Computed values

* calcite-type gallium borate in R-3c, Cd-for-B substitution, 1-in-8 replacement: PBEsol+U total spin moment ms of the cell 1 μB, maximum atom-resolved spin moment 0.181 μB
* In2SeS in P-6m2, As substituting for S, 1 in 8: PBE+D3(BJ) (remark: doubtful: the moment doesn't fit the electron count, so bands are partly filled on this k-mesh) total spin moment ms of the cell 0.556 μB, maximum atom-resolved spin moment 0.066 μB
* Mg2Zn3O5 in R3m, N substituting for O (site 4 of 5), 20% N: DFT-PBE (remark: doubtful) total spin moment ms of the cell 0.177 μB, maximum atom-resolved spin moment 0.083 μB
* Al2 As6 Ga1 In3 in P3m1, neutral Ga antisite on the As site (site 2 of 6), calculated in a cell of 36 atoms: DFT-r2SCAN (remark: doubtful: the moment doesn't fit the electron count, so bands are partly filled on this k-mesh) total spin moment ms of the cell 0.667 μB, maximum atom-resolved spin moment 0.108 μB
* Ag1 Cs1 F6 Ga1 K1 in F-43m, Ba-for-Cs substitution, 1-in-4 replacement: PBE+D3(BJ) (remark: doubtful: a missing or small moment may come from starting with too little spin, or none) total spin moment ms of the cell 0.000 μB, maximum atom-resolved spin moment 0.000 μB
* ordered Sn₁.₅Si₁.₅N₄ in P-6, C-for-N substitution (next to 3 Si), 1-in-16 replacement: DFT-PBEsol total spin moment ms of the cell 0.999 μB, maximum atom-resolved spin moment 0.364 μB
* W4S7Se in P3m1, Cl substituting for S (site 1 of 7), 1 in 28: PBE+D3(BJ) (remark: doubtful) total spin moment ms of the cell 0.240 μB, maximum atom-resolved spin moment 0.037 μB
* orthorhombic potassium niobium oxide, W-for-Nb substitution, biaxial ε∥ = -1% on (100), 25% W: DFT (LDA) (remark: doubtful) total spin moment ms of the cell 0.233 μB, maximum atom-resolved spin moment 0.033 μB
* K4Br3Cl in Im-3m, S substituting for Br, 1 in 12: DFT-r2SCAN total spin moment ms of the cell 1 μB, maximum atom-resolved spin moment 0.742 μB
* Ga1 In1 O4 Zn1 in R3m, N-for-O substitution (next to 1 Ga and 3 In), 1-in-16 replacement: DFT-r2SCAN total spin moment ms of the cell 1 μB, maximum atom-resolved spin moment 0.487 μB
* N2 Sr1 Zr1 in R-3m, neutral Sr monovacancy, calculated in a cell of 28 atoms: revPBE (remark: doubtful: the moment doesn't fit the electron count, so bands are partly filled on this k-mesh) total spin moment ms of the cell 1.474 μB, maximum atom-resolved spin moment 0.125 μB
* magnesium metasilicate in C2/m, Al-for-Mg substitution, 1-in-6 replacement: PBE+D3 (remark: doubtful) total spin moment ms of the cell 0.333 μB, maximum atom-resolved spin moment 0.254 μB
* tungsten disulphide, As-for-S substitution in a sheet, doped with 12.5% arsenic: RPBE (remark: doubtful) total spin moment ms of the cell 0.010 μB, maximum atom-resolved spin moment 0.002 μB
* Mg1 O3 Zn2 in P2₁, N-for-O substitution (next to 4 Zn), 1-in-12 replacement: DFT-PBE (remark: doubtful: the moment doesn't fit the electron count, so bands are partly filled on this k-mesh) total spin moment ms of the cell 0.875 μB, maximum atom-resolved spin moment 0.310 μB
* α-Ga2O3 in R-3c, neutral Ga vacancy, 40-atom cell: DFT-PBEsol total spin moment ms of the cell 3 μB, maximum atom-resolved spin moment 0.386 μB
* Al2 Ga1 P3 in P3m1, Ge-for-Ga substitution, doped with 25% germanium: DFT (LDA) (remark: doubtful) total spin moment ms of the cell 0.001 μB, maximum atom-resolved spin moment 0.000 μB
* Al2 Ga1 In1 O6 in Cm, Zn-for-Al substitution (site 2 of 2), 1-in-6 replacement: DFT-PBEsol (remark: doubtful) total spin moment ms of the cell 1 μB
* ordered Ge₀.₈₇₅Si₀.₁₂₅ in P3m1, Mn-for-Si substitution, 1-in-4 replacement: PBEsol+U (remark: doubtful: the moment doesn't fit the electron count, so bands are partly filled on this k-mesh) total spin moment ms of the cell 3.538 μB, maximum atom-resolved spin moment 4.073 μB
* Mg3ZnO4 in Pm-3m, Al substituting for Zn, 1 in 4: DFT-r2SCAN (remark: doubtful) total spin moment ms of the cell 0.344 μB, maximum atom-resolved spin moment 0.041 μB
* t-zirconium dioxide, N-for-O substitution, doped with 6.25% nitrogen: DFT (LDA) total spin moment ms of the cell 1 μB, maximum atom-resolved spin moment 0.663 μB
* Ga2 S1 Te2 in Cc, neutral Ga monovacancy (next to 1 S and 3 Te), calculated in a cell of 40 atoms: DFT-HSE06 (remark: doubtful) total spin moment ms of the cell 1 μB
* cesium cadmium fluoride in R-3m, Au-for-Cd substitution, (111) biaxial strain ε∥ = +3% (ordered-cell indexing), 14.3% Au: DFT-PBE total spin moment ms of the cell 0.999 μB, maximum atom-resolved spin moment 0.593 μB
* perovskite KNiF3 in Pm-3m, Ba substituting for K, 25% Ba: DFT (LDA) (remark: doubtful: the cells may be in different spin or electronic states, so their differences needn't come from the stated change) total spin moment ms of the cell 7 μB
* ferroelectric orthorhombic hafnia, neutral Hf monovacancy, calculated in a cell of 24 atoms: SCAN total spin moment ms of the cell 4 μB, maximum atom-resolved spin moment 0.771 μB
* Cu2CdO4 in I41/amd, neutral Cd vacancy, 28-atom cell: HSEsol total spin moment ms of the cell 2 μB, maximum atom-resolved spin moment 0.427 μB
* GaAlAs2 in P3m1, Ti substituting for Ga (site 3 of 3), 1 in 9: DFT-PBEsol (remark: doubtful) total spin moment ms of the cell 1 μB
* ordered CoGe₀.₂₅Si₀.₇₅ in R3, Zn-for-Co substitution (next to 6 Co, 1 Ge and 6 Si), 1-in-16 replacement: DFT-PBE (remark: doubtful) total spin moment ms of the cell 0.482 μB, maximum atom-resolved spin moment 0.039 μB
* 2H-WSe2 in P63/mmc, As substituting for Se, under -0.5% of biaxial strain in the (0001) plane, 1 in 16: PBE+D3(BJ) (remark: doubtful) total spin moment ms of the cell 0.222 μB, maximum atom-resolved spin moment 0.025 μB
* Co1 Ru1 in P4/mmm, Cu-for-Ru substitution, 1-in-16 replacement: DFT-PBEsol (remark: doubtful) total spin moment ms of the cell 1.5 μB
* InGa2AlO6 in R3, Cd substituting for Al, 1 in 4: DFT (LDA) total spin moment ms of the cell 1 μB, maximum atom-resolved spin moment 0.091 μB
* Sn3PbSe4 in Pm-3m, Al substituting for Pb, 1 in 4: DFT-r2SCAN (remark: doubtful: the moment doesn't fit the electron count, so bands are partly filled on this k-mesh) total spin moment ms of the cell 0.750 μB, maximum atom-resolved spin moment 0.195 μB
* As5 In6 P1 in P1, neutral As monovacancy (site 2 of 5), calculated in a cell of 24 atoms: DFT-r2SCAN (remark: doubtful: the moment doesn't fit the electron count, so bands are partly filled on this k-mesh) total spin moment ms of the cell 0.664 μB, maximum atom-resolved spin moment 0.110 μB